DFT results

monoclinic Ga2O3, Cr_i by DD-RSH-CAM => distance from the Cr atom to its nearest neighbour, O (charge +5) 1.93 Å, distance from the Cr atom to its nearest neighbour, O (charge +4) 1.76 Å, distance from the Cr atom to its nearest neighbour, O (charge +3) 1.89 Å, distance from the Cr atom to its nearest neighbour, O (charge +2) 1.88 Å, distance from the Cr atom to its nearest neighbour, O (charge +1) 1.89 Å, distance from the Cr atom to its nearest neighbour, O (charge 0) 1.96 Å
cleavage of the Si–N bond of the silicon nitride cluster model SiF3-N(SiH3)2 by H2SO4 in aqueous solution, extra explicit H2O: 3, etchant: 1 mol/L, preassociated, mechanism: associative by LC-ωPBE-D3(BJ)/SMD//B3LYP-D4 (remark: this method missed its lab check; ωB97M-V's Si-N barriers are far below those from measured etch rates) => Gibbs energy barrier at 25 °C (largest rise from the reactants or any minimum reached first) 52.4 kJ/mol, log10 of the Eyring rate per bond in s⁻¹ (25 °C, 1 mol/L of preassociated etchant) 3.6
coherent epitaxial Os film on Ag(110) by r²SCAN+rVV10 (remark: this method missed its lab check on wetting) => energy per atom to add monolayer 1 from the unstrained bulk metal (negative if it wets) 3.64 eV, energy per atom to add monolayer 2 from the unstrained bulk metal -0.48 eV, change in surface energy from the first monolayer, against the bulk metal 4.97 J/m², binding energy per atom of the first monolayer against free atoms (positive if bound) 4.92 eV, energy per atom to bury the first monolayer under the substrate's top layer -0.77 eV
reaction RhCl(CO)2* + O* → RhCl(CO)* + CO2* on Rh(111) precovered with 9.9 O per nm², 1.01 nm² surface supercell by r²SCAN+rVV10//rev-vdW-DF2 (remark: the same calculation in rev-vdW-DF2 missed its lab check on clean surfaces' barriers; the layer rearranges into a higher form than its reference, and a lower one may exist; the search may have missed a lower arrangement of the layer; the barrier may be too low, as DFT didn't follow the whole path; DFT didn't follow the whole path; the slab's lower magnetic state isn't used) => activation barrier from the separately adsorbed reactants 1.21 eV